{"compound": "AuSb(110) slab", "space_group": "No. 225", "system": "4.0 Å slab", "method": "HSE06", "calculated band-gap energy [eV]": 0.0}
{"compound": "Ta₂NbCN₂", "space_group": "No. 8", "system": "v_Ta⁰ defect (site 3 of 4), pure-element reservoirs, 36-atom supercell", "method": "PET-OMAD-S (machine-learned potential)", "formation enthalpy [eV]": 4.5}